First-principles data

According to DFT (r2SCAN), CsAgCl3 in I4/mmm has a formation enthalpy of -1.34 eV per atom. According to r2SCAN+U, MnTcBr2Cl4 in C2 has a theoretical minimum direct energy gap of 1.61 eV. According to DFT (PBEsol), TaFeAs in Pnma (compare: mixture) has a PBEsol equilibrium volume of 13.51 Å³/atom, an E_f (PBEsol) of -0.485 eV per atom and a highest PBEsol on-site magnetic moment of 0.00 μB. According to r2SCAN+U+rVV10, ScVCl4 in P2/c (remark: the magnetic order is undecided) has a net spin moment of 0.33 μ_B/atom. According to DFT (PBE), HgSe in Pa-3 has a net spin moment of 0.00 μ_B/atom. At the DFT (r2SCAN) level, BaTa2Se4 in Pmm2 (ISPIN = 1) shows a mass per unit volume of 7.71 g/cm3 and a crystal binding energy relative to isolated atoms of 5.31 eV per atom. According to DFT (r2SCAN), Th3Sn2C in P4/mbm (no spin) has a volume per atom of 26.1 Å³/atom. At the the free ion's multiplets level, LiDyTe2 in P2/m shows an effective paramagnetic moment μ_eff of the isolated f-electron ion at 300 K of 10.6 μB. At the r2SCAN+U level, CsCoO2 in P-1 shows a mass per unit volume of 4.89 g/cm3. According to DFT (r2SCAN), Ca2Pt6B3 in P-6m2 has a mass per unit volume of 13.07 g/cm3, a crystal binding energy relative to isolated atoms of 5.87 eV per atom and a density of states at the Fermi level of 0.31 per eV per atom. According to DFT (r2SCAN), TiFeAs in P-62m has a net spin moment of 0.00 μ_B/atom. According to DFT (r2SCAN), Sr2Pt2In in C2/c has a formation enthalpy of -0.92 eV per atom.